When CoSb2-type iridium dinitride is calculated with hybrid DFT (HSE06), the calculated E_gap is 1.2 eV. We ran DD-r2SCANH+SOC on Hf2SnS2Se4 in P3m1 (+2% uniaxial strain along [11-20], other dimensions held) and found that its calculated E_gap is 1.1 eV. We ran HLE16 on Cs₄TlBr₅ in I4 ((001)-plane biaxial strain: +1%) and found that its calculated E_gap is 5.4 eV. When spinel magnesium orthogermanate (6 GPa) is calculated with HSE06@PBE, the calculated E_gap is 5.4 eV. When Mg2GeO4 (spinel, Fd-3m) is measured, the optical gap is 5.1 eV (film, spectroscopic ellipsometry). When digallium trisulfide in R3̄c is calculated with DFT (PBEsol), the calculated E_gap is 0.6 eV. Measurements on Ga2S3 (Cc) find a band gap of 3.2 eV. We ran hybrid DFT (HSE06) on Sc2NiSb in Amm2 and found that its calculated E_gap is 0.0 eV. We ran HISS+SOC on ordered TaSi₀.₅Ge₁.₅ in Cm (constrained to the Mo₂SiGe₃ lattice) and found that its calculated E_gap is 0.0 eV. In experiments on unstrained TaSi0.5Ge1.5 (alloy), the band gap is 0 eV (metallic, no gap). When SrCu₄In in F4̄3m is calculated with hybrid DFT (HSE06), the calculated E_gap is 0.0 eV. We ran hybrid DFT (HSE06) on ordered LaAlSe₁.₅S₀.₅ in Pm and found that its calculated E_gap is 1.7 eV. When CuCN in R3m is calculated with GW (G0W0@r2SCAN), the calculated E_gap is 4.5 eV. We ran hybrid DFT (HSE06) on Zn₃GaO₄ in I4̄2m and found that its calculated E_gap is 0.0 eV. When ordered Ag₂AuTa₀.₅Nb₀.₅S₄ in P4̄m2 ((001)-plane biaxial strain: -1%) is calculated with hybrid DFT (HSE06), the calculated E_gap is 2.2 eV. We ran HSE12s on Sc₆AlN₇ in Immm ((001)-plane biaxial strain: -0.8%) and found that its calculated E_gap is 1.3 eV. We ran DFT (r2SCAN) on MgZn₂S₃ in P3m1 and found that its calculated E_gap is 2.9 eV. We ran DFT (PBEsol) on Ca3Bi2 in R-3 and found that its calculated E_gap is 0.0 eV. When SiGeSb in P3̄m1 is calculated with HSE12s+SOC, the calculated E_gap is 0.0 eV.